Q: What does r2SCAN+rVV10 give for an isolated slab with 8 metal-atom layers built from bulk ferroelectric Pca21 ZrO2 in the (101) orientation (polar axis c, 1×2 cell, with 1 × (O²⁻ added on the positive face and O²⁻ taken off on the negative face) per 74 Å² cell) (remark: not checked against measurements)?
A: The ECN of cation layer 7 from the P+ surface is 6.2 and the ECN of cation layer 8 from the P+ surface is 5.0.

Task: estimate the r2SCAN+rVV10 result for an isolated slab with 7 metal-atom layers built from bulk ferroelectric Pca21 HfO2 in the (101) orientation (polar axis c, bare) (remark: not checked against measurements; it may have no barrier to the lower form; only metastable).
Answer: ECN of cation layer 7 from the P+ surface 4.9

Q: What does r2SCAN+rVV10 give for an isolated slab with 12 metal-atom layers built from bulk ferroelectric Pca21 Hf0.5Zr0.5O2 in the (001) orientation (polar axis c, Hf and Zr in alternate planes, with 1 × (OH⁻ added on the positive face and H⁺ added on the negative face) per 26 Å² cell) (remark: not checked against measurements)?
A: The ECN of cation layer 7 from the P+ surface is 6.8, the ECN of cation layer 8 from the P+ surface is 6.8, the ECN of cation layer 9 from the P+ surface is 6.8, the ECN of cation layer 10 from the P+ surface is 6.8, the ECN of cation layer 11 from the P+ surface is 6.7 and the ECN of cation layer 12 from the P+ surface is 5.7.